First-principles data

When the sulfur-vacancy pair (S_{As}–V_{Ga}) in cubic gallium(III) arsenide (charge -1, spin 1/2, about Cs symmetry, nucleus: As with 4 Ga at 2.45 to 2.47 Å, 4.17 Å from the atom with the most spin, mean of 2 alike) is calculated with r2SCAN on HSE06 geometries (remark: the isotropic part lacks core polarization; in a test radical the isotropic part was over 25% off the all-electron value), the A_iso(⁷⁵As) is 9.91 MHz and the ⁷⁵As anisotropic HFCC (A∥ − A_iso)/2 is 9.01 MHz.